[DD-PBE0 on HSE06 geometries] hexagonal gallium nitride, (In_Ga + V_N) complex, charge 0, spin 1/2, about Cs symmetry, nucleus: Ga with 3 N at 1.95 Å, with the most spin: e²qQ/h for ⁶⁹Ga = 25.1 MHz, net unpaired spin inside the atomic Voronoi polyhedron = 0.235 electrons
[r²SCAN on HSE06 geometries] monoclinic gallium oxide, Re_Ga defect, charge +1, spin 3/2, on the Ga site with 6 O at a mean 2.00 Å, about Cs symmetry, nucleus: Ga with 6 O at 1.91 to 2.14 Å, 3.15 Å from the atom with the most spin, mean of 2 alike: e²qQ/h for ⁶⁹Ga = 11.5 MHz, net unpaired spin inside the atomic Voronoi polyhedron = 0.009 electrons